With optB88-vdW//rev-vdW-DF2, we obtain for the dissociation of adsorbed Al(CH3)3 into adsorbed Al(CH3)2 and CH3 on Al-terminated θ-CuAl2(001) with 1.6 preadsorbed acetylacetonate ligands per nm² (1.83 nm² cell, acac: acetylacetonate) (remark: the same calculation in rev-vdW-DF2 missed its lab check on clean surfaces' barriers; the surface itself rearranges) an activation energy (Ea) relative to the adsorbed reactant state of 0.51 eV.
With HSE06-D3//r2SCAN+rVV10, we obtain for HNMe2 adsorbed on chlorinated rutile TiO2(110), with 2.6 terminal Cl and 2.6 bridging Cl per nm² (molecular adsorption, coverage 0.87 nm⁻²) (remark: not checked against measurements; depends on the slab's thickness) an Ead (negative values indicate attraction to the surface) of -1.66 eV.